r²SCAN gives CrMo2Si (space group Ama2) an average distance from Cr to its 14 nearest neighbors of 2.766 angstrom.